ωB97M-V/SMD//B3LYP-D4 run on the aqueous cleavage of the Ge-O bond of Ge(SiH3)3-OH (a cluster model of SiGe) by H3PO4, 3 further explicit waters, etchant at 1 mol/L, an alternative to the lowest path found, associative path (remark: this method missed its lab check; rough, as a constrained structure stands in for a saddle) finished: Gibbs free energy of activation ΔG‡ at 25 °C for the greatest climb from the reactants or any previously reached minimum = 50.4 kJ mol⁻¹
ωB97M-V/C-PCM//B3LYP-D4 run on aqueous Si-H bond oxidation of an edge SiH-H on a Si₁₀ cluster model of H-terminated Si(100), by H2O2 (with HCl), 3 further explicit waters, etchant at 1 mol/L, its parts already together, one-step oxidation (remark: this method missed its lab check; probably too high, as this functional overestimates saddles with a long O-O bond) finished: Gibbs free energy of activation ΔG‡ at 25 °C for the greatest climb from the reactants or any previously reached minimum = 141.9 kJ mol⁻¹, decadic logarithm of the Eyring–Polanyi rate per bond in s⁻¹ at 25 °C with the pre-formed etchant complex at 1 mol dm⁻³ = -12.1
LC-ωPBE-D3(BJ)/SMD//B3LYP-D4 run on combined attack of H3PO4(aq) and H3O⁺(aq) that cleaves the Si–N bond in silicon nitride modeled as the cluster Si(NHSiH3)2F-NHSiH3, 3 further explicit waters, etchant at 1 mol/L, its parts already together, an alternative to the lowest path found, associative path (remark: this method missed its lab check; ωB97M-V's Si-N barriers are far below those from measured etch rates) finished: Gibbs free energy of activation ΔG‡ at 25 °C for the greatest climb from the reactants or any previously reached minimum = 46.2 kJ mol⁻¹
ωB97M-V/SMD//B3LYP-D4 run on aqueous-phase oxidation of SiH2(GeH3)-GeH3 (a cluster representing SiGe) at the Si-Ge bond by the HO2⁻ ion, 2 further explicit waters, etchant at 1 mol/L, an alternative to the lowest path found, multistep oxidation (remark: this method missed its lab check; rough, as a constrained structure stands in for a saddle; ωB97M-V's barriers for Ge and SiGe are far above those from measured etch rates) finished: Gibbs free energy of activation ΔG‡ at 25 °C for the greatest climb from the reactants or any previously reached minimum = 64.7 kJ mol⁻¹
PBE0-D3(BJ)/SMD//B3LYP-D4 run on the aqueous cleavage of the Si-H bond of Si-H at a corner of a ten-atom cage cut from silicon and capped with H, as on a (111) face (a cluster model of silicon) by F⁻ with NH4⁺, 3 further explicit waters, etchant at 1 mol/L, its parts already together, an alternative to the lowest path found, associative path (remark: this method missed its lab check; rough, as a constrained structure stands in for a saddle) finished: Gibbs free energy of activation ΔG‡ at 25 °C for the greatest climb from the reactants or any previously reached minimum = 130.4 kJ mol⁻¹
ωB97M-V/SMD//B3LYP-D4 run on the aqueous cleavage of the Si-Cl bond of Si(SiH3)3-Cl (a cluster model of silicon after a halogen's etch) by HF2⁻, 1 further explicit water, etchant at 1 mol/L, associative path (remark: this method missed its lab check; with so few waters the barrier may be far off) finished: Gibbs free energy of activation ΔG‡ at 25 °C for the greatest climb from the reactants or any previously reached minimum = 15.2 kJ mol⁻¹, log10 of the pseudo-first-order Eyring rate constant per bond in s⁻¹ at 25 °C and 1 mol/L etchant = 10.1
PBE0-D3(BJ)/SMD//B3LYP-D4 run on reaction of H3O⁺(aq) with the SiO2 model cluster Si(OH)F2-OSiH3 that hydrolyzes the Si–O bond, 4 further explicit waters, etchant at 1 mol/L, associative path (remark: this method missed its lab check; probably too high, as the hydronium must stay beside the bond) finished: Gibbs free energy of activation ΔG‡ at 25 °C for the greatest climb from the reactants or any previously reached minimum = 61.7 kJ mol⁻¹, log10 of the pseudo-first-order Eyring rate constant per bond in s⁻¹ at 25 °C and 1 mol/L etchant = 2.0
DLPNO-CCSD(T)/CBS//B3LYP-D4 plus ωB97M-V/SMD solvation run on the aqueous oxidation of the Si-H bond of SiF3-H by H2O2 with F⁻, 3 further explicit waters, etchant at 1 mol/L, its parts already together, multistep oxidation (remark: this method missed its lab check) finished: Gibbs energy of activation at 25 °C taken as the largest increase from the reactants or any preceding minimum on or off the reaction path = 81.8 kJ mol⁻¹, decadic logarithm of the Eyring–Polanyi rate per bond in s⁻¹ at 25 °C with the pre-formed etchant complex at 1 mol dm⁻³ = -1.5
ωB97M-V/SMD//B3LYP-D4 run on the aqueous cleavage of the Si-O bond of Si(OH)3-OSn(OH)3 (a cluster model of a silicate of Sn) by water, 3 further explicit waters, in pure water, associative path (remark: this method missed its lab check; the metal has fewer neighbors than in many solids, so may react far more easily than its film; the metal may hold too few waters; forms with a further bridge, which can be much lower, were left out) finished: Gibbs free energy of activation ΔG‡ at 25 °C for the greatest climb from the reactants or any previously reached minimum = 58.4 kJ mol⁻¹, per-bond log10 TST rate (rate in s⁻¹) in water alone at T = 25 °C = 2.6
ωB97M-V/C-PCM//B3LYP-D4 run on the aqueous oxidation of the Si-H bond of Si(GeH3)(SiH3)2-H (a cluster model of SiGe) by H2O2, 3 further explicit waters, etchant at 1 mol/L, multistep oxidation (remark: this method missed its lab check) finished: Gibbs free energy of activation ΔG‡ at 25 °C for the greatest climb from the reactants or any previously reached minimum = 145.4 kJ mol⁻¹, log10 of the pseudo-first-order Eyring rate constant per bond in s⁻¹ at 25 °C and 1 mol/L etchant = -12.7
PBE0-D3(BJ)/SMD//B3LYP-D4 run on aqueous Si-H bond oxidation of an edge SiH-H on a Si₁₀ cluster model of H-terminated Si(100), by H2O2 (with NH3), 3 further explicit waters, etchant at 1 mol/L, its parts already together, multistep oxidation (remark: this method missed its lab check) finished: Gibbs free energy of activation ΔG‡ at 25 °C for the greatest climb from the reactants or any previously reached minimum = 91.9 kJ mol⁻¹, decadic logarithm of the Eyring–Polanyi rate per bond in s⁻¹ at 25 °C with the pre-formed etchant complex at 1 mol dm⁻³ = -3.3
ωB97M-V/C-PCM//B3LYP-D4 run on the aqueous oxidation of the Si-H bond of Si(CH3)3-H (a cluster model of hydrogen-rich SiC or SiCO) by peracetic acid, 3 further explicit waters, etchant at 1 mol/L, one-step oxidation (remark: this method missed its lab check; B3LYP-D4 and ωB97M-V disagree, so the saddle may be misplaced; probably too high, as this functional overestimates saddles with a long O-O bond) finished: Gibbs free energy of activation ΔG‡ at 25 °C for the greatest climb from the reactants or any previously reached minimum = 135.4 kJ mol⁻¹, log10 of the pseudo-first-order Eyring rate constant per bond in s⁻¹ at 25 °C and 1 mol/L etchant = -10.9
LC-ωPBE-D3(BJ)/SMD//B3LYP-D4 run on cleavage of the Ge–O bond by H3PO4 in water for the Ge(OH)3-OGe(OH)3 cluster model of GeO2, 6 further explicit waters, etchant at 1 mol/L, an alternative to the lowest path found, associative path (remark: this method missed its lab check; rough, as a constrained structure stands in for a saddle) finished: Gibbs free energy of activation ΔG‡ at 25 °C for the greatest climb from the reactants or any previously reached minimum = 49.0 kJ mol⁻¹
PBE0-D3(BJ)/SMD//B3LYP-D4 run on the aqueous cleavage of the Si-O bond of SiH2(GeH3)-OH (a cluster model of SiGe) by HF, 3 further explicit waters, etchant at 1 mol/L, associative path (remark: this method missed its lab check) finished: Gibbs free energy of activation ΔG‡ at 25 °C for the greatest climb from the reactants or any previously reached minimum = 55.4 kJ mol⁻¹, log10 of the pseudo-first-order Eyring rate constant per bond in s⁻¹ at 25 °C and 1 mol/L etchant = 3.1
ωB97M-V/C-PCM//B3LYP-D4 run on NH3-promoted Si–O hydrolysis in water of Si(CH3)(OH)2-OSi(OH)3 (a cluster model of low-k organosilicate glass), 3 further explicit waters, etchant at 1 mol/L, associative path (remark: this method missed its lab check) finished: Gibbs free energy of activation ΔG‡ at 25 °C for the greatest climb from the reactants or any previously reached minimum = 79.2 kJ mol⁻¹, log10 of the pseudo-first-order Eyring rate constant per bond in s⁻¹ at 25 °C and 1 mol/L etchant = -1.1
PBE0-D3(BJ)/SMD//B3LYP-D4 run on cleavage of the Mo–O bond by H3PO4 in water for the MoO2(OH)-OMoO2OH cluster model of MoO3, 1 further explicit water, etchant at 1 mol/L, a path on which the metal first binds the new group (remark: this method missed its lab check; the metal has fewer neighbors than in many solids, so may react far more easily than its film; the metal may hold too few waters; ωB97M-V's barriers on metals are below measured ones; forms with a further bridge, which can be much lower, were left out) finished: Gibbs free energy of activation ΔG‡ at 25 °C for the greatest climb from the reactants or any previously reached minimum = 21.0 kJ mol⁻¹, log10 of the pseudo-first-order Eyring rate constant per bond in s⁻¹ at 25 °C and 1 mol/L etchant = 9.1
LC-ωPBE-D3(BJ)/SMD//B3LYP-D4 run on aqueous cleavage of the Si-O bond of SiF-O at a corner of the prism Si6O9, on the edge between its two triangles, whose other corners bear H (a cluster model of SiO2) by water (helped by H3PO4), 3 further explicit waters, etchant at 1 mol/L, associative path (remark: this method missed its lab check) finished: Gibbs free energy of activation ΔG‡ at 25 °C for the greatest climb from the reactants or any previously reached minimum = 62.6 kJ mol⁻¹, log10 of the pseudo-first-order Eyring rate constant per bond in s⁻¹ at 25 °C and 1 mol/L etchant = 1.8
ωB97M-V/SMD//B3LYP-D4 run on reaction of the OH⁻ anion with TaO(OH)2–OTaO(OH)2 (model compound for Ta2O5) that cleaves the Ta–O linkage in water, 4 further explicit waters, etchant at 1 mol/L, hydrolysis (remark: this method missed its lab check; the metal has fewer neighbors than in many solids, so may react far more easily than its film; the metal may hold too few waters; ωB97M-V's barriers on metals are below measured ones; forms with a further bridge, which can be much lower, were left out) finished: Gibbs free energy of activation ΔG‡ at 25 °C for the greatest climb from the reactants or any previously reached minimum = 56.7 kJ mol⁻¹, log10 of the pseudo-first-order Eyring rate constant per bond in s⁻¹ at 25 °C and 1 mol/L etchant = 2.9
r2SCAN-D4/SMD//B3LYP-D4 run on HF2⁻-induced rupture of the Ge–Ge bond in the model germanium cluster Ge(GeH3)2(OH)-GeH3 in water with NH4⁺ present, 3 further explicit waters, etchant at 1 mol/L, its parts already together, direct path with no adduct (remark: this method missed its lab check; ωB97M-V's barriers for Ge and SiGe are far above those from measured etch rates) finished: Gibbs free energy of activation ΔG‡ at 25 °C for the greatest climb from the reactants or any previously reached minimum = 126.1 kJ mol⁻¹, decadic logarithm of the Eyring–Polanyi rate per bond in s⁻¹ at 25 °C with the pre-formed etchant complex at 1 mol dm⁻³ = -9.3
r2SCAN-D4/SMD//B3LYP-D4 run on aqueous cleavage of the Si-O bond of SiF-O at a bridgehead of the cage Si(OSiH2O)3SiH (a cluster model of SiO2) by HF, 3 further explicit waters, etchant at 1 mol/L, associative path (remark: this method missed its lab check) finished: Gibbs free energy of activation ΔG‡ at 25 °C for the greatest climb from the reactants or any previously reached minimum = 53.1 kJ mol⁻¹, log10 of the pseudo-first-order Eyring rate constant per bond in s⁻¹ at 25 °C and 1 mol/L etchant = 3.5
ωB97M-V/SMD//B3LYP-D4 run on the aqueous oxidation of the Ge-H bond of GeH2(GeH3)-H (a cluster model of germanium) by H2O2 with F⁻, 3 further explicit waters, etchant at 1 mol/L, its parts already together, one-step oxidation (remark: this method missed its lab check; B3LYP-D4 and ωB97M-V disagree, so the saddle may be misplaced; probably too high, as this functional overestimates saddles with a long O-O bond; ωB97M-V's barriers for Ge and SiGe are far above those from measured etch rates) finished: Gibbs free energy of activation ΔG‡ at 25 °C for the greatest climb from the reactants or any previously reached minimum = 167.6 kJ mol⁻¹, decadic logarithm of the Eyring–Polanyi rate per bond in s⁻¹ at 25 °C with the pre-formed etchant complex at 1 mol dm⁻³ = -16.6
PBE0-D3(BJ)/SMD//B3LYP-D4 run on aqueous hydrolysis of the Si-N bond of Si(OSiH3)2(NH2)-NHSiH3 (SiON cluster model) assisted by NH3, 3 further explicit waters, etchant at 1 mol/L, an alternative to the lowest path found, associative path (remark: this method missed its lab check; ωB97M-V's Si-N barriers are far below those from measured etch rates) finished: Gibbs free energy of activation ΔG‡ at 25 °C for the greatest climb from the reactants or any previously reached minimum = 52.9 kJ mol⁻¹
ωB97M-V/SMD//B3LYP-D4 run on SiH3-SiH3 silicon cluster model with its Si-Si bond oxidized by H2O2 in aqueous solution, 6 further explicit waters, etchant at 1 mol/L, an alternative to the lowest path found, one-step oxidation (remark: this method missed its lab check) finished: Gibbs free energy of activation ΔG‡ at 25 °C for the greatest climb from the reactants or any previously reached minimum = 132.1 kJ mol⁻¹
ωB97M-V/C-PCM//B3LYP-D4 run on rupture of the Si–N linkage of Si(OH)3–NHSiH3 (a molecular model of silicon nitride) on reaction with the F⁻ ion in water, 4 further explicit waters, etchant at 1 mol/L, an alternative to the lowest path found, associative path (remark: this method missed its lab check; ωB97M-V's Si-N barriers are far below those from measured etch rates) finished: Gibbs free energy of activation ΔG‡ at 25 °C for the greatest climb from the reactants or any previously reached minimum = 59.0 kJ mol⁻¹